Calculated properties

1. Ag5CrBr8 in Cmmm, No. 65: r²SCAN+U+rVV10 electron effective mass for density of states calculations 5.0 m_0, 300 K effective density of conduction-band states NC 2.8e+20 cm^-3, energy of the next same-spin conduction band above the lowest conduction band 0.00 eV, E_CBM(opposite spin) − E_CBM 0.95 eV, effective mass (holes) 0.78 m_0, effective hole mass for density of states calculations 1.0 m_0